crystal & space group & case & functional & calculated energy gap [eV] \\
\hline
CuSO$_4$ & I$\bar{4}$ & lattice parameters set to AgSO$_4$ values & vdW-DF-cx+U & 1.38 \\
ordered Cs$_{0.25}$K$_{0.75}$H & I4/mmm & under biaxial strain of +1.6% in the (001) plane & HISS & 3.99 \\
CsBrF2 & R-3m & +1.5% biaxial strain in the (0001) plane & RS-DDH & 6.81 \\
HfMo2Se5Te & Cm & - & r²SCAN+rVV10 & 0.00 \\
NbMoSi & Fmmm & - & DFT-HSE06 & 0.00 \\
AlSBr & C2/m & - & HSE06+D3(BJ) & 4.31 \\
NbPtAl2 & P4/mmm & -0.75% uniaxial strain along [001] & HISS & 0.00 \\
ordered Sr$_{0.5}$Ca$_{1.5}$Zn & P4/mmm & - & HSE03+SOC & 0.00 \\